Simulation summary

- Mg5Sc4 in I4/mmm, In substituting for Mg (next to 8 Mg and 4 Sc), 10% In: r2SCAN+SOC electronic DOS in a window of about ±0.4 eV centered on the Fermi energy 0.887 states/eV per atom